According to r2SCAN meta-GGA, a (001)-oriented monoclinic Mn2Co4SiAs surface (P21/m, #11) has an electron work function of 3.81 eV. At the r2SCAN meta-GGA level, a (20-1)-oriented monoclinic V2(CN2)N2 surface (C2/m, #12) shows an electron work function of 4.86 eV.